Computed values

crystal & space group & theory & E_form [eV per atom] \\
\hline
Sc₂GeSi & #38 & r2SCAN+rVV10 & -0.90 \\
InGa₃Se₄ & #186 & r2SCAN+rVV10 & -0.65 \\